Calculated properties

N on O's site in amorphous InGaZnO4 of low density (5.53 g/cm³), at an O site originally bonded to Ga at 1.90 Å, Zn at 2.02 Å, In at 2.11 Å, Zn at 2.12 Å; DFT-HSE06 (remark: a learned potential made the glass; not checked against measurements, and a related check on crystals missed; the RPA puts such levels lower in energy; one site in one model); charge-state transition level (+1/-1) under the CBM 0.90 eV